{"formula": "FeSi", "sg": "Pm-3m", "xc": "r²SCAN", "remark": "doubtful: the average over energy may be far from the value at the Fermi level itself, and can even change the other way", "DOS within ~0.4 eV of EF [states/eV per atom]": 0.505}
{"formula": "ZnPb3S3Se", "sg": "R3m, No. 160", "xc": "GGA-PBEsol", "enthalpy of formation [eV atom⁻¹]": -0.49}
{"formula": "Sr2AlVO6", "sg": "Fm-3m, No. 225", "xc": "LDA", "hole effective mass (harmonic mean over directions) [mₑ]": 1.030, "Voigt–Reuss–Hill shear modulus [GPa]": 131.4, "VRH-averaged elastic modulus E [GPa]": 322.8, "single-crystal elastic constant C11 [GPa]": 343.4, "single-crystal elastic constant C12 [GPa]": 125.4}
{"formula": "MgLaCuP2", "sg": "P3m1, No. 156", "xc": "HSE", "remark": "without LO-TO splitting", "ω_max(Γ) [cm-1]": 364}
{"formula": "AuZn5", "sg": "P-62m, No. 189", "case": "pressure: 2.5 GPa", "xc": "LDA", "cell volume per atom [Å³/atom]": 13.6}
{"formula": "HfZrMoCu", "sg": "F-43m", "xc": "GGA-PBEsol", "single-crystal elastic constant C44 [GPa]": 71.07, "direction-averaged Drude plasma frequency [eV]": 4.825, "orientationally averaged ρλ figure of merit [10⁻¹⁶ Ω m²]": 10.10, "ν_VRH": 0.329, "longitudinal wave velocity of the polycrystalline aggregate [km/s]": 4.752, "S-wave velocity of the polycrystalline material [km/s]": 2.397}
{"formula": "NbAu6Ga", "sg": "P4/mmm, No. 123", "xc": "MACE-MPA-0 (machine-learned potential)", "enthalpy of formation [eV atom⁻¹]": 0.02}
{"formula": "Mg2Zn5S7", "sg": "R3m, No. 160", "xc": "r²SCAN", "cell volume per atom [Å³/atom]": 20.4}